Computed values

Crystal; Space group; System; Functional; Work function Φ [eV]
MgZr2N3(001); Pnma; d_slab = 14.3 Å; HSEsol; 2.37
Ti2GaC(11-20); R3m; d_slab = 4.6 Å; r2SCAN; 3.52
La3Au2Si4; C2/m; (010) surface, 4.2 Å film; optB88-vdW; 3.39
ordered Ta1.5Nb1.5Pt(10-10); R32; d_slab = 10.5 Å; HSE03; 4.03
CoAuSn4(101); P4/mmm; d_slab = 7.4 Å; r2SCAN; 4.37
ordered Mn2Ga0.5Al2.5(100); C2/m; d_slab = 5.9 Å; r2SCAN; 4.35
Ti2Ta4Nb; P-1; (010) surface, 6.1 Å film; HSE06; 3.92
Ta5Ga3(100); I4/mcm; d_slab = 10.2 Å; HSE12s; 4.45
MnNi4Ge(100); C2/m; d_slab = 11.2 Å; r2SCAN; 4.31
V4W3; I4/mmm; (001) surface, 10.6 Å film; v2-sregTM; 4.32
Nb3MoRu2(010); Cmmm; d_slab = 13.4 Å; LDA; 4.38
Ti2Nb3N5(010); C2/m; d_slab = 6.5 Å; BLYP; 2.38
Ba2IrO4; I4/mmm; (100) surface, 6.0 Å film; HSE06; 3.51
Sc3SeS2(100); Immm; d_slab = 7.4 Å; HSE06; 3.02
Co; -; (0001) film, about 10 Å thick; MS1; 4.67
NbW2Mo2S10; Cm; sheet, 2 layers; rVV10; 5.94
CoPt2Ni2Si4(11-20); P3m1; d_slab = 3.9 Å; HSE06; 4.77
Ca2GeP2(100); Cmc21; d_slab = 5.7 Å; r²SCAN+D3(BJ); 3.33
Zr2AlSi2(100); Immm; d_slab = 7.7 Å; HSE06; 4.23
ScZr2Co; -; thin (100)-oriented layer, roughly 9 angstroms thick, using the ordered phase's crystallographic axes, outermost cobalt atoms replaced by iridium; PBEsol; 3.71
Ta3W2Mo3(100); Immm; d_slab = 8.0 Å; PBEsol; 4.15
PtAg3; R-3m; (11-20) surface, 7.0 Å film; r²SCAN+SOC; 4.34
Ba2Cu3O5(010); Immm; d_slab = 7.9 Å; r2SCAN; 3.83
CaZn2Al2; I4/mmm; (100) surface, 8.2 Å film; HISS; 3.96